[hybrid DFT (HSE06)] Al1 N1, substitutional beryllium impurity at the aluminum site next to a substitutional germanium impurity at the aluminum site, charge-state-specific ground-state geometry (remark: not checked against measurements): V_rel (q = 0) = -4.0 Å^3, slope of the defect formation energy versus biaxial strain in the (001) plane (tensile positive) for charge state 0 = 87 meV/%, strain derivative of the defect formation energy for uniaxial stress along [100] (tensile strain positive), charge state 0, minimum over defect orientations = 29 meV/%, dE_f/dε for uniaxial stress ∥ [100] (ε > 0 in tension, q = 0, max. over orientations) = 34 meV/%
[DFT (r2SCAN)] N1 V1 in P-6m2, no. 187, interstitial chlorine diffusion, Cl substitutional on a N site by kick-out in the ground state, highest saddle of [001] migration, Cl coordinated by 2 N + 3 V, host N atoms off their lattice sites (remark: rough, from a coarse k-mesh): defect relaxation volume = 23.8 Å^3
[DFT (r2SCAN)] β-Ga2O3, substitutional beryllium impurity at the gallium site next to a substitutional lithium impurity at the gallium site, charge-state-specific ground-state geometry (remark: not checked against measurements): relaxation volume in charge state -2 with the Fermi level at the valence band maximum = -2.9 Å^3, charge-state -2 relaxation volume, Fermi level pinned to the conduction band edge = -17.4 Å^3
[hybrid DFT (HSE06)] Se1 Zn1, substitutional scandium impurity at the zinc site, charge-state-specific ground-state geometry (remark: not checked against measurements): relaxation volume in charge state +1 with the Fermi level at the valence band maximum = 14.2 Å^3, charge-state +1 relaxation volume, Fermi level pinned to the conduction band edge = 25.7 Å^3, change in formation energy per unit tensile biaxial strain in the (001) plane for charge state +1 with the Fermi level at the valence band maximum = -47 meV/%, linear coefficient of E_f(ε) for uniaxial stress in the [110] direction, ε > 0 in tension, charge state +1, ε_F at the VBM = -23 meV/%
[DD-r2SCAN] 4H-SiC, carbon self-interstitial next to the nitrogen interstitial, charge-state-specific ground-state geometry (remark: not checked against measurements): relaxation volume in charge state -1 with the Fermi level at the valence band maximum = 19.7 Å^3, charge-state -1 relaxation volume, Fermi level pinned to the conduction band edge = 19.2 Å^3, change in formation energy per unit tensile biaxial strain in the (001) plane for charge state -1 with the Fermi level at the valence band maximum = -561 meV/%, rate of change of the formation energy with uniaxial-stress tensile strain along [100], q = -1, Fermi energy at the valence band edge, lowest value over orientations = -429 meV/%, max ∂E_form/∂ε for [100] uniaxial stress, tension positive, maximum taken over orientations, charge state q = -1, ε_F = VBM = -94 meV/%
[DFT (r2SCAN)] C in Fd-3m, no. 227, substitutional molybdenum, charge-state-specific ground-state geometry: relaxation volume in charge state +1 with the Fermi level at the valence band maximum = 14.4 Å^3, charge-state +1 relaxation volume, Fermi level pinned to the conduction band edge = 15.2 Å^3, lowest (most negative or least positive) strain derivative of the formation energy among defect orientations, (001) biaxial tension, charge state +1, Fermi level at the valence band maximum = -782 meV/%, (dE_f/dε_∥)_max over orientations, (001) biaxial strain, tension positive, q = +1, E_F = E_VBM = -605 meV/%, rate of change of the formation energy with uniaxial-stress tensile strain along [110], q = +1, Fermi energy at the valence band edge, lowest value over orientations = -386 meV/%, max ∂E_form/∂ε for [110] uniaxial stress, tension positive, maximum taken over orientations, charge state q = +1, ε_F = VBM = -299 meV/%
[hybrid DFT (HSE06)] O1 Zn1, substitutional lithium impurity at the zinc site next to the lithium interstitial, charge-state-specific ground-state geometry (remark: not checked against measurements): V_rel (q = 0) = 2.2 Å^3, slope of the defect formation energy versus biaxial strain in the (001) plane (tensile positive) for charge state 0 = -16 meV/%, strain derivative of the defect formation energy for uniaxial stress along [100] (tensile strain positive), charge state 0, minimum over defect orientations = -11 meV/%, dE_f/dε for uniaxial stress ∥ [100] (ε > 0 in tension, q = 0, max. over orientations) = 8 meV/%
[hybrid DFT (HSE06)] Si, substitutional indium next to substitutional zinc, charge-state-specific ground-state geometry: V_rel (q = 0) = 14.4 Å^3, biaxial strain coefficient of the defect formation energy ((001) plane, tensile positive), lowest value over all orientations, charge state 0 = -136 meV/%, upper bound over defect orientations of the formation energy change per unit tensile biaxial strain in the (001) plane, defect charge 0 = -98 meV/%, strain derivative of the defect formation energy for uniaxial stress along [110] (tensile strain positive), charge state 0, minimum over defect orientations = -136 meV/%, dE_f/dε for uniaxial stress ∥ [110] (ε > 0 in tension, q = 0, max. over orientations) = 9 meV/%
[DD-r2SCAN] α-Al2O3, substitutional hafnium impurity at the aluminum site next to an oxygen vacancy, charge-state-specific ground-state geometry (remark: the spin is unsure; not checked against measurements): relaxation volume in charge state -1 with the Fermi level at the valence band maximum = 9.8 Å^3, charge-state -1 relaxation volume, Fermi level pinned to the conduction band edge = 1.7 Å^3
[DD-r2SCAN] Ge, bismuth–vacancy pair (E center), charge-state-specific ground-state geometry: relaxation volume in charge state -2 with the Fermi level at the valence band maximum = -3.2 Å^3, charge-state -2 relaxation volume, Fermi level pinned to the conduction band edge = -18.7 Å^3, lowest (most negative or least positive) strain derivative of the formation energy among defect orientations, (001) biaxial tension, charge state -2, Fermi level at the valence band maximum = 2 meV/%, (dE_f/dε_∥)_max over orientations, (001) biaxial strain, tension positive, q = -2, E_F = E_VBM = 28 meV/%, rate of change of the formation energy with uniaxial-stress tensile strain along [110], q = -2, Fermi energy at the valence band edge, lowest value over orientations = -36 meV/%, max ∂E_form/∂ε for [110] uniaxial stress, tension positive, maximum taken over orientations, charge state q = -2, ε_F = VBM = 38 meV/%
[DFT (r2SCAN)] monoclinic HfO2 in P21/c, no. 14, substitutional aluminum impurity at the hafnium site next to the copper interstitial, charge-state-specific ground-state geometry (remark: not checked against measurements): relaxation volume in charge state +1 with the Fermi level at the valence band maximum = 0.7 Å^3, charge-state +1 relaxation volume, Fermi level pinned to the conduction band edge = 1.6 Å^3
[hybrid DFT (HSE06)] In1 P1, substitutional silicon impurity at the indium site next to a phosphorus vacancy, charge-state-specific ground-state geometry: relaxation volume in charge state +1 with the Fermi level at the valence band maximum = -21.7 Å^3, charge-state +1 relaxation volume, Fermi level pinned to the conduction band edge = -7.6 Å^3, lowest (most negative or least positive) strain derivative of the formation energy among defect orientations, (001) biaxial tension, charge state +1, Fermi level at the valence band maximum = 66 meV/%, (dE_f/dε_∥)_max over orientations, (001) biaxial strain, tension positive, q = +1, E_F = E_VBM = 129 meV/%, rate of change of the formation energy with uniaxial-stress tensile strain along [110], q = +1, Fermi energy at the valence band edge, lowest value over orientations = -3 meV/%, max ∂E_form/∂ε for [110] uniaxial stress, tension positive, maximum taken over orientations, charge state q = +1, ε_F = VBM = 131 meV/%
[DFT (r2SCAN)] Al3 Ni2 in P-3m1, no. 164, bromine interstitial, alternative low-energy site, Br coordinated by 6 Al and 1 Ni, host Ni displaced off lattice sites, 0.78 Å from the nearest ideal Ni site (remark: rough, from a coarse k-mesh): defect relaxation volume = 19.4 Å^3
[hybrid DFT (HSE06)] Hf1 O4 Zr1 in Pc, no. 7, substitutional lanthanum impurity at the zirconium site next to the hydrogen interstitial, ordered alloy, lowest-energy configuration for each charge state (remark: not checked against measurements): relaxation volume in charge state -2 with the Fermi level at the valence band maximum = 15.4 Å^3, charge-state -2 relaxation volume, Fermi level pinned to the conduction band edge = 11.9 Å^3, change in formation energy per unit tensile biaxial strain in the (001) plane for charge state -2 with the Fermi level at the valence band maximum = -188 meV/%, linear coefficient of E_f(ε) for uniaxial stress in the [100] direction, ε > 0 in tension, charge state -2, ε_F at the VBM = -22 meV/%
[hybrid DFT (HSE06)] wurtzite GaN in P63mc, Fe on Ga's site next to S on N's site, in its lowest form at each charge (remark: not checked against measurements): V_rel (q = 0) = 13.9 Å^3, slope of the defect formation energy versus biaxial strain in the (001) plane (tensile positive) for charge state 0 = -287 meV/%, strain derivative of the defect formation energy for uniaxial stress along [100] (tensile strain positive), charge state 0, minimum over defect orientations = -105 meV/%, dE_f/dε for uniaxial stress ∥ [100] (ε > 0 in tension, q = 0, max. over orientations) = -94 meV/%
[DD-r2SCAN] bixbyite Y2O3, substitutional aluminum impurity at the yttrium site next to a substitutional zirconium impurity at the yttrium site, charge-state-specific ground-state geometry (remark: not checked against measurements): V_rel (q = 0) = -13.8 Å^3
[DFT (r2SCAN)] Al8Mo3 in C2/m, interstitial O next to a vacancy of Al, vacancy on the 4i Al site whose nearest neighbor is Al at 2.68 Å, cell with β = 101°: point-defect relaxation volume from a 220-site supercell calculation = -1.3 Å^3, d_min(defect–Al) = 1.89 angstrom, separation between the O defect and the vacancy center = 1.89 angstrom
[DFT (r2SCAN)] Si2 Zr1 in Cmcm, no. 63, oxygen interstitial next to a zirconium vacancy (remark: another form has nearly the same energy): point-defect relaxation volume from a 216-site supercell calculation = -0.5 Å^3, d_min(defect–Si) = 1.68 angstrom, separation between the O defect and the vacancy center = 1.71 angstrom, net atomic charge of the O defect atom from Bader analysis = -1.69 e
[DD-r2SCAN] monoclinic ZrO2 in P21/c, no. 14, substitutional silicon impurity at the zirconium site next to a substitutional yttrium impurity at the zirconium site, charge-state-specific ground-state geometry (remark: not checked against measurements): relaxation volume in charge state -1 with the Fermi level at the valence band maximum = 12.7 Å^3, charge-state -1 relaxation volume, Fermi level pinned to the conduction band edge = 12.4 Å^3, change in formation energy per unit tensile biaxial strain in the (001) plane for charge state -1 with the Fermi level at the valence band maximum = 12 meV/%, linear coefficient of E_f(ε) for uniaxial stress in the [100] direction, ε > 0 in tension, charge state -1, ε_F at the VBM = -75 meV/%
[DFT (r2SCAN)] HfSiO4 in I41/amd, N on O's site next to a vacancy of O, in the lowest form on its migration path (remark: a rival form or path lies close; not checked against measurements): relaxation volume in charge state -1 with the Fermi level at the valence band maximum = -0.5 Å^3, charge-state -1 relaxation volume, Fermi level pinned to the conduction band edge = -4.5 Å^3
[HSEsol] sphalerite (ZnS), substitutional silver impurity at the zinc site next to a zinc vacancy, charge-state-specific ground-state geometry (remark: the pair may not be bound; not checked against measurements): relaxation volume in charge state -3 with the Fermi level at the valence band maximum = -1.6 Å^3, charge-state -3 relaxation volume, Fermi level pinned to the conduction band edge = -29.6 Å^3, lowest (most negative or least positive) strain derivative of the formation energy among defect orientations, (001) biaxial tension, charge state -3, Fermi level at the valence band maximum = 3 meV/%, (dE_f/dε_∥)_max over orientations, (001) biaxial strain, tension positive, q = -3, E_F = E_VBM = 13 meV/%, rate of change of the formation energy with uniaxial-stress tensile strain along [110], q = -3, Fermi energy at the valence band edge, lowest value over orientations = -1 meV/%, max ∂E_form/∂ε for [110] uniaxial stress, tension positive, maximum taken over orientations, charge state q = -3, ε_F = VBM = 7 meV/%
[DD-r2SCAN] cuprite (Cu2O), substitutional zinc impurity at the copper site next to a substitutional zinc impurity at the copper site, charge-state-specific ground-state geometry (remark: not checked against measurements): relaxation volume in charge state +1 with the Fermi level at the valence band maximum = 4.6 Å^3, charge-state +1 relaxation volume, Fermi level pinned to the conduction band edge = 7.9 Å^3
[DFT (r2SCAN)] zinc-blende SiGe in F-43m, no. 216, substitutional tungsten impurity at the silicon site, ordered alloy, lowest-energy configuration for each charge state (remark: the same atoms are lower as another defect; the spin is unsure; not checked against measurements): relaxation volume in charge state -1 with the Fermi level at the valence band maximum = 6.2 Å^3, charge-state -1 relaxation volume, Fermi level pinned to the conduction band edge = 9.0 Å^3, lowest (most negative or least positive) strain derivative of the formation energy among defect orientations, (001) biaxial tension, charge state -1, Fermi level at the valence band maximum = -56 meV/%, (dE_f/dε_∥)_max over orientations, (001) biaxial strain, tension positive, q = -1, E_F = E_VBM = -15 meV/%, rate of change of the formation energy with uniaxial-stress tensile strain along [110], q = -1, Fermi energy at the valence band edge, lowest value over orientations = -27 meV/%, max ∂E_form/∂ε for [110] uniaxial stress, tension positive, maximum taken over orientations, charge state q = -1, ε_F = VBM = -7 meV/%
[hybrid DFT (HSE06)] α-quartz SiO2, substitutional carbon impurity at the oxygen site next to a substitutional hafnium impurity at the silicon site, charge-state-specific ground-state geometry (remark: the pair may not be bound; not checked against measurements): V_rel (q = 0) = 33.1 Å^3
[DD-r2SCAN] beta-Si3N4 in P63/m, Al on Si's site next to Si on N's site, in its lowest form at each charge (remark: the pair may not be bound; not checked against measurements): V_rel (q = 0) = 18.8 Å^3, slope of the defect formation energy versus biaxial strain in the (001) plane (tensile positive) for charge state 0 = -739 meV/%, strain derivative of the defect formation energy for uniaxial stress along [100] (tensile strain positive), charge state 0, minimum over defect orientations = -243 meV/%, dE_f/dε for uniaxial stress ∥ [100] (ε > 0 in tension, q = 0, max. over orientations) = -183 meV/%
[DFT (r2SCAN)] BN in F-43m, O on N's site next to Si on B's site, in its lowest form at each charge (remark: the pair may not be bound; not checked against measurements): relaxation volume in charge state +2 with the Fermi level at the valence band maximum = 7.9 Å^3, charge-state +2 relaxation volume, Fermi level pinned to the conduction band edge = 9.0 Å^3, change in formation energy per unit tensile biaxial strain in the (001) plane for charge state +2 with the Fermi level at the valence band maximum = -305 meV/%, rate of change of the formation energy with uniaxial-stress tensile strain along [110], q = +2, Fermi energy at the valence band edge, lowest value over orientations = -168 meV/%, max ∂E_form/∂ε for [110] uniaxial stress, tension positive, maximum taken over orientations, charge state q = +2, ε_F = VBM = -139 meV/%
[hybrid DFT (HSE06)] rhombohedral LaAlO3, germanium interstitial, minimum-energy geometry along the jump path (remark: rough, as the host's stress is far from linear; depends on the cell's size; a rival form or path lies close; not checked against measurements): V_rel (q = 0) = 26.9 Å^3
[DFT-PBEsol] rutile SnO2 in P42/mnm, interstitial vanadium (V, which isn't a vacancy), in the lowest form on its migration path (remark: not checked against measurements): relaxation volume in charge state +3 with the Fermi level at the valence band maximum = 11.8 Å^3, charge-state +3 relaxation volume, Fermi level pinned to the conduction band edge = 37.6 Å^3
[hybrid DFT (HSE06)] zinc-blende GaP in F-43m, Rh on Ga's site, in its lowest form at each charge (remark: the spin is unsure; not checked against measurements): V_rel (q = 0) = -6.2 Å^3, biaxial strain coefficient of the defect formation energy ((001) plane, tensile positive), lowest value over all orientations, charge state 0 = -44 meV/%, upper bound over defect orientations of the formation energy change per unit tensile biaxial strain in the (001) plane, defect charge 0 = 80 meV/%, strain derivative of the defect formation energy for uniaxial stress along [110] (tensile strain positive), charge state 0, minimum over defect orientations = -96 meV/%, dE_f/dε for uniaxial stress ∥ [110] (ε > 0 in tension, q = 0, max. over orientations) = 53 meV/%
[DD-r2SCAN] As1 Ga1, gallium vacancy next to the hydrogen interstitial, charge-state-specific ground-state geometry (remark: the spin is unsure): V_rel (q = 0) = -5.0 Å^3, slope of the defect formation energy versus biaxial strain in the (001) plane (tensile positive) for charge state 0 = 27 meV/%, strain derivative of the defect formation energy for uniaxial stress along [110] (tensile strain positive), charge state 0, minimum over defect orientations = -4 meV/%, dE_f/dε for uniaxial stress ∥ [110] (ε > 0 in tension, q = 0, max. over orientations) = 30 meV/%
[DFT (r2SCAN)] Al3 Cu2 in P-3m1, no. 164, carbon interstitial, with one Cu atom displaced off-site: point-defect relaxation volume from a 180-site supercell calculation = 5.9 Å^3, d_min(defect–Al) = 1.93 angstrom, net atomic charge of the C defect atom from Bader analysis = -3.11 e
[hybrid DFT (HSE06)] zinc-blende BAs, tin interstitial, minimum-energy geometry along the jump path (remark: not checked against measurements): V_rel (q = 0) = 38.6 Å^3